Calculated properties

* vanadium gallium boride (V3GaB8) (P-6m2, hexagonal): PBEsol total magnetic moment per atom 0.0 Bohr magnetons per atom
* defect pyrochlore thallium niobate: r2SCAN total magnetic moment per atom 0.0 Bohr magnetons per atom
* Al4 Ba7 Bi4 O24 Sr1 (P-43m, cubic): r2SCAN total magnetic moment per atom 0.0 Bohr magnetons per atom
* Br1 F1 Sn1 (P2_1, monoclinic): r2SCAN total magnetic moment per atom 0.0 Bohr magnetons per atom
* intermetallic Rb2BaCu (P-3m1, trigonal): LDA total magnetic moment per atom 0.0 Bohr magnetons per atom
* Ba2ScSbO6 (Fm-3m): r2SCAN total magnetic moment per atom 0.0 Bohr magnetons per atom
* scandium oxide (Sc2O) (Pn-3m, cubic): r²SCAN+rVV10 total magnetic moment per atom 0.0 Bohr magnetons per atom
* Al4 Ba4 Ge3 Si1 (Pmm2, orthorhombic): r²SCAN+rVV10 (remark: the magnetic order is undecided) total magnetic moment per atom 0.1 Bohr magnetons per atom
* Cs2LiBi (P63/mmc): HSE06+D3 total magnetic moment per atom 0.0 Bohr magnetons per atom
* VW4Mo4 (Fmmm): r2SCAN total magnetic moment per atom 0.0 Bohr magnetons per atom
* antimony arsenide (P2_13, cubic): r2SCAN total magnetic moment per atom 0.0 Bohr magnetons per atom
* Cu1 H1 Mg1 O5 V1 (P2_12_12_1, orthorhombic): r2SCAN total magnetic moment per atom 0.0 Bohr magnetons per atom
* intermetallic Nb6InSn (Pm-3, cubic): PBEsol total magnetic moment per atom 0.0 Bohr magnetons per atom
* Au3 H1 P4 Si4 (R3m, rhombohedral): PBEsol total magnetic moment per atom 0.0 Bohr magnetons per atom
* Hf2ZrGeO8 (I-42m): r2SCAN total magnetic moment per atom 0.0 Bohr magnetons per atom
* potassium hexafluoronickelate(IV) (Fm-3m, cubic): r2SCAN total magnetic moment per atom 0.0 Bohr magnetons per atom
* nickel platinum silicide (NiPt7Si8) (Pm, monoclinic): r2SCAN total magnetic moment per atom 0.0 Bohr magnetons per atom
* PtInSe3 (P-3m1): rev-vdW-DF2 total magnetic moment per atom 0.0 Bohr magnetons per atom
* SrCoN (P4/mmm): r2SCAN total magnetic moment per atom 0.0 Bohr magnetons per atom
* Tl2NiTiO6 (P21/c): r²SCANh total magnetic moment per atom 0.0 Bohr magnetons per atom
* polonium dioxide (P6_3/mmc, hexagonal): r2SCAN (remark: the magnetic order is undecided) total magnetic moment per atom 0.1 Bohr magnetons per atom
* In3AsP2 (Imm2): r²SCANh total magnetic moment per atom 0.0 Bohr magnetons per atom
* Hg1 Mg1 Na3 O6 Sb1 (C2, monoclinic): r2SCAN total magnetic moment per atom 0.0 Bohr magnetons per atom
* tantalum iridium oxide (Ta5Ir3O) (P6_3/mcm, hexagonal): r2SCAN total magnetic moment per atom 0.0 Bohr magnetons per atom
* intermetallic Rh3InBi2 (P6/mmm, hexagonal): rev-vdW-DF2 total magnetic moment per atom 0.0 Bohr magnetons per atom
* Cu3 Li1 Rh4 Sn4 Zr4 (P-43m, cubic): r²SCAN+rVV10 total magnetic moment per atom 0.0 Bohr magnetons per atom
* neodymium thorium boride (Nd7ThB48) (I4/mmm, tetragonal): r2SCAN (remark: 4f moments left out) total magnetic moment per atom 0.0 Bohr magnetons per atom
* Al2Rh4O9 (P-3c1): HSE06 total magnetic moment per atom 0.0 Bohr magnetons per atom
* Y11Fe12C18 (Pmm2): r2SCAN (remark: the magnetic order is undecided) total magnetic moment per atom 0.5 Bohr magnetons per atom
* Al6 B8 Be2 O27 Sr4 (R32, rhombohedral): r2SCAN total magnetic moment per atom 0.0 Bohr magnetons per atom
* magnesium beryllium sulfide (MgBeS2) (I-42d, tetragonal): r2SCAN total magnetic moment per atom 0.0 Bohr magnetons per atom
* CuZn2GaS4 (P2221): r2SCAN total magnetic moment per atom 0.0 Bohr magnetons per atom